Simulation summary

Al₂AsSb (R3m), cadmium on the aluminum site (next to 3 As and 1 Sb), sublattice concentration 1/14
functional: AM05
remark: doubtful: it includes the strain energy of another functional's geometry
substitution energy E_sub: 0.74 eV

TaSnS2 (P63/mmc), I substituting for S, 1 in 16
functional: PBE
remark: doubtful
substitution energy E_sub: 1.68 eV

Sn₂HfS₅Se (P3m1), phosphorus on the selenium site, sublattice concentration 1/4
functional: PBE+D3(BJ)
substitution energy E_sub: 1.72 eV

Hf₃SrBa₂O₉ (Cmmm), chlorine on the oxygen site (site 4 of 4), sublattice concentration 1/18
functional: optB88-vdW
remark: doubtful: it includes the strain energy of another functional's geometry
substitution energy E_sub: 5.02 eV

In₃ScO₆ (R3), lead on the indium site (site 3 of 3), sublattice concentration 1/12
functional: PBE
remark: doubtful: it includes the strain energy of another functional's geometry
substitution energy E_sub: 2.16 eV

Ge₂Si₃C₃Sn₂ (P3m1), boron on the carbon site (site 1 of 3), sublattice concentration 1/9
functional: PET-OMAD-S (machine-learned potential)
substitution energy E_sub: -0.20 eV

BaLaAuSi3 (Amm2), Bi substituting for Si (site 1 of 6), 1 in 12
functional: PBE
remark: doubtful: it includes the strain energy of another functional's geometry
substitution energy E_sub: 0.38 eV

Sn₂Sr₃O₇ (Cmcm), niobium on the tin site, sublattice concentration 1/4
functional: MACE-MPA-0 (machine-learned potential)
substitution energy E_sub: -3.22 eV

SnNbS₂ (P6₃/mmc), aluminum on the tin site, sublattice concentration 1/8
functional: revTPSS
remark: doubtful: it includes the strain energy of another functional's geometry
substitution energy E_sub: 0.52 eV

Sn4S7Se (Pm), Bi substituting for Sn (site 4 of 4), 1 in 8
functional: PBE+D3(BJ)
substitution energy E_sub: 1.23 eV

MoWSe₄ (P-6m2), vanadium on the molybdenum site, biaxial ε∥ = -1.6% on (0001), doping level 1/4
functional: PBE+D3(BJ)
substitution energy E_sub: 0.16 eV

CdAuLi₂ (Fm-3m), indium on the cadmium site, sublattice concentration 1/8
functional: PET-MAD-S 1.6 (machine-learned potential)
substitution energy E_sub: -0.13 eV